DFT results

Q: What does LAK on r2SCAN geometries give for an O atom (bonded to 2 In and 1 Zn; 3.69 Å from the defect) at an O vacancy holding one H (charge +1; as H on metal; the missing O was bonded to 2 In and 2 Zn; nearest metals Zn at 2.2 Å, Zn at 2.3 Å, In at 2.3 Å, In at 2.6 Å and In at 3.0 Å) in non-crystalline In-Zn oxide of metal composition In:Zn = 2:1 (remark: such values missed their lab check; a learned potential made the glass)?
A: The quadrupole coupling C_Q of ¹⁷O is 4.33 MHz.

Task: estimate the r2SCAN result for an O atom (bonded to 2 Ga and 1 Zn; 3.32 Å from the defect) at an O vacancy (charge +2; the missing O was bonded to 2 Ga and 2 Zn; nearest metals Ga at 2.1 Å, Ga at 2.3 Å, Zn at 2.4 Å, Zn at 2.7 Å and Ga at 3.6 Å) in non-crystalline Ga-Zn oxide of metal composition Ga:Zn = 2:1 (remark: such values missed their lab check; a learned potential made the glass).
Answer: quadrupole coupling C_Q of ¹⁷O 4.38 MHz and field-gradient asymmetry η 0.19

Task: estimate the LAK on r2SCAN geometries result for an O atom (bonded to 1 In and 2 Ga at 1.83 to 2.16 Å) in non-crystalline In-Ga oxide of metal composition In:Ga = 1:5 (defect-free, quenched sample 8) (remark: such values missed their lab check; a learned potential made the glass).
Answer: quadrupole coupling C_Q of ¹⁷O 5.45 MHz

Task: estimate the r2SCAN result for an O atom (bonded to 2 In and 1 Ga; 2.77 Å from the defect) at an O vacancy (charge 0; the missing O was bonded to 3 In and 1 Zn; nearest metals In at 1.8 Å, In at 2.1 Å, Zn at 2.4 Å, In at 2.4 Å and Ga at 2.9 Å) in a-In–Ga–Zn–O with cation ratio In:Ga:Zn = 3:1:1 (remark: such values missed their lab check; a learned potential made the glass).
Answer: quadrupole coupling C_Q of ¹⁷O 5.45 MHz and field-gradient asymmetry η 0.42